Simulation summary

Q: What does ωB97M-V/SMD//B3LYP-D4 give for the second saddle point on the aqueous H<sub>3</sub>PO<sub>4</sub> pathway breaking the Ge-N bond of GeF<sub>3</sub>-NHGe(OH)<sub>3</sub>, a cluster model of a surface-oxidised nitride of Ge (3 further explicit waters, etchant at 1 mol/L, associative path; at this point: H transfer)?
A: The Wiberg bond order (WBO) of the germanium–nitrogen bond to the leaving group is 0.68, the intrinsic atomic orbital (IAO) charge on the Ge center is 1.86 e and the q<sub>IAO</sub>(leaving N) is -0.98 e.